When V₂WMo₂ (No. 166) is calculated with PBEsol + SOC, the TCR at 300 K is 0.39 % per K, the ρ(77 K) is 0.66 uOhm cm, the 8 nm wire resistivity at 300 K along the best of three axes is 16 uOhm cm, the current-weighted MFP at 300 K is 13 nm, the Drude relaxation time at 300 K is 19 fs and the electronic thermal conductivity LσT at 300 K (Wiedemann–Franz) is 110 W/m·K.
We ran DFT (r2SCAN) on Ti₃GeO (No. 63) and found that its TCR at 300 K is 0.41 % per K, its ρ(77 K) is 4.4 uOhm cm, its 8 nm wire resistivity at 300 K along the best of three axes is 53 uOhm cm, its current-weighted MFP at 300 K is 4.7 nm, its Drude relaxation time at 300 K is 12 fs and its electronic thermal conductivity LσT at 300 K (Wiedemann–Franz) is 15 W/m·K.
When Ta₂AlC MAX phase is calculated with DFT (r2SCAN), the TCR at 300 K is 0.41 % per K, the ρ(77 K) is 1.7 uOhm cm, the 8 nm wire resistivity at 300 K along the best of three axes is 18 uOhm cm, the current-weighted MFP at 300 K is 11 nm, the Drude relaxation time at 300 K is 15 fs and the electronic thermal conductivity LσT at 300 K (Wiedemann–Franz) is 55 W/m·K.
We ran DFT (r2SCAN) on ZrNbC₂ (No. 166) and found that its TCR at 300 K is 0.45 % per K, its ρ(77 K) is 2.1 uOhm cm, its 8 nm wire resistivity at 300 K along the best of three axes is 35 uOhm cm, its current-weighted MFP at 300 K is 5.0 nm, its Drude relaxation time at 300 K is 6.6 fs and its electronic thermal conductivity LσT at 300 K (Wiedemann–Franz) is 32 W/m·K.
When epsilon-HfH2 (I4/mmm) is calculated with PBEsol + SOC, the TCR at 300 K is 0.39 % per K, the ρ(77 K) is 2.8 uOhm cm, the 8 nm wire resistivity at 300 K along the best of three axes is 38 uOhm cm, the current-weighted MFP at 300 K is 17 nm, the Drude relaxation time at 300 K is 27 fs and the electronic thermal conductivity LσT at 300 K (Wiedemann–Franz) is 50 W/m·K.
We ran DFT (r2SCAN) on BaPt₂Al₅ (No. 71) and found that its TCR at 300 K is 0.35 % per K, its ρ(77 K) is 5.4 uOhm cm, its 8 nm wire resistivity at 300 K along the best of three axes is 33 uOhm cm, its current-weighted MFP at 300 K is 8.3 nm, its Drude relaxation time at 300 K is 7.8 fs and its electronic thermal conductivity LσT at 300 K (Wiedemann–Franz) is 26 W/m·K.
When A15 Mo3Al (Pm-3n) is calculated with DFT (r2SCAN), the TCR at 300 K is 0.39 % per K, the ρ(77 K) is 2.2 uOhm cm, the 8 nm wire resistivity at 300 K along the best of three axes is 45 uOhm cm, the current-weighted MFP at 300 K is 7.3 nm, the Drude relaxation time at 300 K is 13 fs and the electronic thermal conductivity LσT at 300 K (Wiedemann–Franz) is 34 W/m·K.
We ran DFT (r2SCAN) on In₃Se₂ (No. 166) and found that its TCR at 300 K is 0.34 % per K, its ρ(77 K) is 9.0 uOhm cm, its 8 nm wire resistivity at 300 K along the best of three axes is 71 uOhm cm, its current-weighted MFP at 300 K is 7.3 nm, its Drude relaxation time at 300 K is 8.8 fs and its electronic thermal conductivity LσT at 300 K (Wiedemann–Franz) is 17 W/m·K.